gas-phase reaction TeMe(NH2) → TeMe + NH2 | PBE0-D3(BJ) | d_reactant(Te-N), leaving ligand 2.029 angstrom | overall Wiberg-Mayer bond order between the leaving ligand and the rest of the complex 0.94 | relaxed force constant of the cleaved bond, before cleavage 246 N/m | Bader charge of the leaving ligand in the reactant -0.43 e | vertical electronic dissociation energy (unrelaxed fragments) 256 kJ mol⁻¹